DFT results

1. zinc-blende GaAs (F-43m), Mg on Ga's site next to N on As's site, charge -1, C3v symmetry: RPBE at r²SCAN's lattice mean distance from N to 3 Ga neighbours (for the defect's N, 64-site cell, one k-point) 2.031 Å, bond length Mg-N (at the defect, 64-site cell, one k-point) 2.101 Å